Within r2SCAN, C segregated to the coincidence interface between W(001) and TiN(001) (0.80 nm² of interface per solute atom, surface cell ratio 8:9, relative rotation 45°, residual TiN strain -0.2% / -0.2%) (remark: not checked against measurements; an idealized interface, with no sites tried inside the TiN) is found to have an E_seg,FS (interstitial site in bulk W, solute on the W fracture surface, negative if favourable) of -3.86 eV.